Calculated properties

According to r²SCAN with spin–orbit coupling, MnRuPtAl [#216] has a magnetic anisotropy constant K of 0.34 MJ/m³ and a magnetocrystalline anisotropy (MCA) of 0.12 meV per magnetic atom.
According to r²SCAN shifted to the HSE06 gap, RbLiCuF6 [#74] has an optical absorption coefficient for vertical transitions at a wavelength of 589 nm of 30 per μm.